DFT results

According to HSE06, a (100)-oriented surface of lanthanum copper aluminum silicide (LaCuAlSi2) (I-4m2) (8.1-Å-thick slab) (remark: doubtful) has a density of states within about 0.2 eV of the Fermi level of 0.245 states/eV per atom. At the PBEsol level, the Ga2MgGeN4 (100) surface (I-42m) (11.4-Å-thick slab) (remark: doubtful: the gap is so narrow that the bands may be crossed or inverted) shows a calculated smallest direct gap of 0.131 eV. At the TM level, ordered W0.75Mo0.25Se0.5Te1.5 (P3m1) shows a calculated widest gap near the Fermi level of 0.344 eV and a calculated gap between filled and empty levels of 0.344 eV. At the PBEsol level, Zr_Ta (3-fold site) in hexagonal perovskite Ta4Ba5O15 (1 in every 4 substituted) shows a calculated widest gap near the Fermi level of 2.908 eV and a calculated gap between filled and empty levels of 0.000 eV. In experiments on undoped Ta4Ba5O15 (layered perovskite type, P-3m1), the band gap is 3.9 eV (powder). At the PBEsol level, a neutral Ga vacancy (next to 3 Au and 7 Cu) in Au3Cu7Ga4 (P-1) (28-atom cell, from the pure elements) shows a defect formation energy of 1.18 eV. According to HSE06, the intermetallic YRhAu2 (100) surface (I4/mmm) (8.0-Å-thick slab) has a density of states within about 0.2 eV of the Fermi level of 0.301 states/eV per atom. According to DD-r2SCANH, Te_S in ordered Mg0.75Cd0.25S (P-43m) (1 in every 16 substituted) has a calculated widest gap near the Fermi level of 4.130 eV and a calculated gap between filled and empty levels of 4.130 eV. At the r2SCAN level, Ba2GeBi2 (C2/m) shows a shortest distance between two atoms of 2.795 Å. According to EAM (force field), intermetallic FeCoPt4Ni4 (P4mm) (remark: doubtful: it relaxed to a cell whose proportions differ from the given one's by over 8%) has a shear modulus (Hill average) of 51.96 GPa, a Young's modulus (Hill average) of 143.8 GPa, an elastic constant C11 of 278.3 GPa, an elastic constant C12 of 172.9 GPa, an elastic constant C13 of 196.9 GPa and an elastic constant C33 of 201.6 GPa. According to r2SCAN, Au_Sn in Cu3Au-type SnPd3 (12.5% Au substitution) has a calculated gap between filled and empty levels of 0.000 eV. According to r2SCAN, the (100) surface of Rb5Cl4I (C2/m) (13.6 Å film) has an ionization energy of 4.65 eV. At the PBEsol level, neutral v_Yb in ytterbium manganese germanide (YbMn2Ge2) (I4/mmm) (calculated in a cell of 25 atoms) (remark: doubtful: the average over energy may be far from the value at the Fermi level itself, and can even change the other way) shows a density of states within about 0.4 eV of the Fermi level of 2.255 states/eV per atom and a spin polarisation near the Fermi level of -12.05 %.